Computed values

compound	case	functional	remark	¹⁷O NMR quadrupolar coupling parameter C_Q [MHz]
low-density a-InGaZnO4 model with ρ = 5.24 g·cm⁻³	O atom (bonded to 1 In, 1 Ga and 1 Zn at 1.80 to 2.19 Å), no defects, quench #5	r²SCAN with semicore states	such values missed their lab check; a learned potential made the glass	-3.41